ZrTiN2(10-17) surface (R-3m, rhombohedral) by r2SCAN → γ_surf 1.73 J/m^2